Calculated properties

Task: estimate the r²SCAN+SOC result for the (110) surface plane of Rh4TiHf5 (P4/mmm, no. 123) (film thickness 9.2 Å).
Answer: electronic density of states near the Fermi level (within about 0.2 eV) 0.654 states/eV per atom

Q: What does DFT-PBEsol give for the (11-20) surface of MgCu2In (P63/mmc) (10.9 Å film) (remark: doubtful)?
A: The electronic density of states near the Fermi level (within about 0.2 eV) is 0.416 states/eV per atom.

Q: What does DFT-PBEsol give for the (010) surface of La2AgCu (Pmn21) (15.0 Å film)?
A: The electronic density of states near the Fermi level (within about 0.2 eV) is 0.940 states/eV per atom.

Q: What does mBEEF give for the (101) surface plane of Ir3Nb2Mg (P4/mmm, no. 123) (film thickness 11.3 Å)?
A: The electronic density of states near the Fermi level (within about 0.2 eV) is 0.655 states/eV per atom.

Task: estimate the DFT-r2SCAN result for the (100) surface plane of Zr2Ge (I4/mmm, no. 139) (film thickness 5.8 Å).
Answer: electronic density of states near the Fermi level (within about 0.2 eV) 1.103 states/eV per atom

Q: What does DFT-r2SCAN give for the (100) surface of TiTa2W2Mo4 (C2/m) (6.4 Å film)?
A: The electronic density of states near the Fermi level (within about 0.2 eV) is 0.788 states/eV per atom.

Task: estimate the DFT-PBEsol result for the (100) surface plane of RuWO4 (Cmmm, no. 65) (film thickness 10.2 Å).
Answer: electronic density of states near the Fermi level (within about 0.2 eV) 0.606 states/eV per atom

Q: What does DFT-PBEsol give for a film, in (110) orientation, of ZnCoFe (around 10 angstroms thick, outermost cobalt swapped out for rhodium)?
A: The electronic density of states near the Fermi level (within about 0.2 eV) is 0.688 states/eV per atom, the spin polarization around the Fermi energy is -30.21 % and the largest atomic spin magnetic moment is 2.720 μ_B.

Task: estimate the mBEEF result for the (001) surface plane of IrCa2Sr (Cmcm, no. 63) (film thickness 9.2 Å).
Answer: electronic density of states near the Fermi level (within about 0.2 eV) 0.461 states/eV per atom

Task: estimate the DFT-r2SCAN result for the (010) surface of CuIn2Sn2 (C2/c) (11.5 Å film) (remark: doubtful).
Answer: electronic density of states near the Fermi level (within about 0.2 eV) 0.317 states/eV per atom

Q: What does DFT-PBEsol give for a film, in (100) orientation, of CuSrO2 (around 9 angstroms thick, outermost copper swapped out for cobalt)?
A: The electronic density of states near the Fermi level (within about 0.2 eV) is 0.549 states/eV per atom and the largest atomic spin magnetic moment is 1.516 μ_B.

Q: What does optB86b-vdW give for the (001) surface of Sc3SeS2 (Immm) (22.2 Å film)?
A: The electronic density of states near the Fermi level (within about 0.2 eV) is 0.657 states/eV per atom.

Task: estimate the HISS+SOC result for the (110) surface of TiPd2In (Fm-3m) (4.5 Å film).
Answer: electronic density of states near the Fermi level (within about 0.2 eV) 0.524 states/eV per atom

Task: estimate the HSE03 result for the (11-20) surface plane of NiPt3 (R-3m, no. 166) (film thickness 6.8 Å) (remark: doubtful).
Answer: electronic density of states near the Fermi level (within about 0.2 eV) 0.517 states/eV per atom

Q: What does DFT-PBEsol give for Pt2CoFe (Pmmm, no. 47)?
A: The electronic density of states near the Fermi level (within about 0.2 eV) is 1.025 states/eV per atom, the average Fermi velocity is 3.056 10⁵ m/s, the spin polarization around the Fermi energy is -60.10 %, the GH is 108.3 GPa, the Hill-averaged Young's modulus is 282.2 GPa and the largest atomic spin magnetic moment is 2.918 μ_B.

Task: estimate the DFT-r2SCAN result for the (110) surface plane of CuIr2Sc3 (P4/mmm, no. 123) (film thickness 4.4 Å) (remark: doubtful).
Answer: electronic density of states near the Fermi level (within about 0.2 eV) 0.629 states/eV per atom